Computed values

Task: estimate the r2SCAN result for CaRu2Si2 [I4/mmm].
Answer: rigidity modulus 74 GPa and Young's modulus (Y) 186 GPa

Q: What does r2SCAN give for tetragonal Sc4GeSe3 [I4/mmm]?
A: The imaginary part of the interband dielectric function averaged over 800–2500 nm is 6.8, the average C_abs/V of a small sphere in water (λ = 700–1350 nm) is 14.1 μm² per μm³ and the average C_abs/V of a small sphere in water (λ = 400–700 nm) is 16.7 μm² per μm³.

Q: What does r2SCAN give for tetragonal ScPtCu2 [I4/mmm]?
A: The rigidity modulus is 52 GPa and the Young's modulus (Y) is 139 GPa.

Q: What does r2SCAN give for orthorhombic Sc7Co2Te2 [Imm2]?
A: The crystallographic density D_x is 4.87 g cm⁻³, the formation energy with respect to competing phases is 32 meV atom⁻¹, the crystal binding energy relative to isolated atoms is 4.42 eV/atom and the electronic DOS g(E_F) is 0.66 per eV per atom.